Computed values

Q: What does r2SCAN+U give for LuTaV2O6 in R3?
A: The E_f is -2.99 eV/atom.

Task: estimate the r2SCAN with independent particles and HSE06's gap result for AgCuF₅ in No. 15 (gap: HSE06, wavelength: 193, thickness: 500).
Answer: polarization-dependent absorption edge shift 0.13 eV, absorption coefficient at 193 nm 26.67 per μm, photovoltaic efficiency limit for an absorber thickness of 500 nm 17.2 % and ion-clamped dielectric constant within the independent-particle approximation (IPA) 5.35

Q: What does HSE06, on the structure from r2SCAN+rVV10 give for spinel CoRh₂S₄?
A: The optical dielectric constant ε_∞ calculated with HSE06 is 12.59.

Task: estimate the r2SCAN result for LiSn₂As₂ in No. 166.
Answer: electrical resistivity of a square nanowire 8 nm wide at room temperature (r2SCAN) 109.8 μΩ cm

Task: estimate the r2SCAN+rVV10 result for the (021) face of MgPd₃O₆ in No. 65.
Answer: surface energy per unit area 1.54 J m-2

Task: estimate the r2SCAN+rVV10 result for InSiPS in No. 160.
Answer: mass per unit volume 3.67 g/cm3, energy above the lowest-energy combination of other phases 111 meV/atom and cohesive energy 3.87 eV/atom

Q: What does r2SCAN with independent particles and HSE06's gap, at 589 nm give for BiInO3 in Pna21 (gap: HSE06, wavelength: 589, thickness: 500)?
A: The n at 589 nm (for ħω < direct E_g) is 2.34 and the refractive-index anisotropy Δn at 589 nm (when below the direct energy gap) is 0.074.

Task: estimate the HSE06 result for IrCuAl3 in P3m1.
Answer: bulk modulus K at the HSE06 level 141 GPa, elastic shear modulus μ at the HSE06 level 82 GPa and E (HSE06) 207 GPa

Q: What does Boltzmann equation in the hybrid HSE06, with Zn's mass set to 184 give for ZnMnSe₂ in No. 122 (temperature: 300, mass of: Zn, mass: 184.0) (remark: without scattering by spins)?
A: The b-axis lattice thermal conductivity κ_lat at room temperature with mass substitution on one element (HSE06, phonon BTE) is 7.58 W/m-K and the HSE06 phonon thermal conductivity in the c direction at room temperature from the Boltzmann transport equation with the mass of one atomic species changed is 7.80 W/m-K.

Q: What does r2SCAN+rVV10 give for RbErSbF₇ in No. 63 (remark: 4f levels left out)?
A: The calculated energy band gap is 4.99 eV.

Task: estimate the r2SCAN+U result for TiNbO3N in C2/m.
Answer: compression modulus 186 GPa

Q: What does r2SCAN+rVV10 give for SnBiSb in No. 129?
A: The E_f is 0.05 eV/atom.

Q: What does r2SCAN give for NiBeP in No. 62?
A: The mass per unit volume is 4.92 g/cm3, the cohesive energy is 4.24 eV/atom and the D(E_F) is 0.406 per eV per atom.

Q: What does r2SCAN give for NaLiBeF₄ in No. 62 (remark: without LO-TO splitting)?
A: The highest phonon wavenumber at q = 0 (without LO–TO splitting) is 892 cm-1.

Task: estimate the the filling of voids (r2SCAN) result for Cu₂S in No. 96 (element: Cu).
Answer: moles of Cu atoms taken up per mole of host formula units 1

Task: estimate the r2SCAN result for the (102) surface of TiNbO4 in I-4m2.
Answer: surface energy per unit area 0.99 J m-2